Calculations on Br trapped at a vacancy of Al in RhAl in Pm-3m (Br next to 8 Rh and 6 Al) with DFT-r2SCAN yield a shortest Br-Rh distance of 2.70 Å, a shortest Br-Al distance of 3.00 Å and a distance of Br from the nearest ideal Al site (a vacated one) of 0.00 Å.